Au8Al3 (space group R-3c)
functional: r²SCAN
DOS near E_F (about ±0.4 eV): 0.188 states/eV per atom

Ba3BiO (space group Pm-3m), In-for-Bi substitution, substituted fraction x = 1/8
functional: LDA
remark: doubtful
DOS near E_F (about ±0.4 eV): 0.522 states/eV per atom

Sc2HfRu3 (space group P4/mmm), neutral interstitial H atom, 24-atom simulation cell
functional: HSE06
DOS near E_F (about ±0.4 eV): 0.391 states/eV per atom

ZrPd6Bi (space group P4/mmm), Sb substituting for Bi, 1 in 4
functional: r²SCAN
DOS near E_F (about ±0.4 eV): 0.407 states/eV per atom